Computed values

r²SCAN gives a vanadium substitutional on molybdenum in scheelite-type calcium molybdate (1-in-8 replacement) a ΔE_sub of 1.37 eV.

LDA gives a neutral missing arsenic atom (v_As) (site 5 of 6) in GaAlAs2 in No. 156 (simulation box of 48 atoms) (remark: doubtful: the moment doesn't fit the electron count, so bands are partly filled on this k-mesh) a net magnetic moment of the simulation cell (spin only) of 0.556 μB and a largest single-site spin moment (m_max) of 0.123 μB.